r²SCAN gives H interstitial in low-density amorphous InGaZnO4 (5.24 g/cm³) (total charge -1, r(H–In)₁ = 1.84 Å, r(H–In)₂ = 1.87 Å, r(H···O) = 2.40 Å to the nearest O) (remark: a learned potential made the glass; this method's wavenumbers just missed their lab check) an ω_max of H (harmonic) of 1525 1/cm and a net charge on H by Bader partitioning of -0.39 e.